Simulation summary

## ordered MgHf₀.₂₅Zr₀.₇₅RhGa (space group P-43m)
rSCAN results
remark: doubtful: it includes the strain energy of another functional's geometry
mixing energy relative to MgHfRhGa and MgZrRhGa in the F-43m structure: -0.455 meV atom⁻¹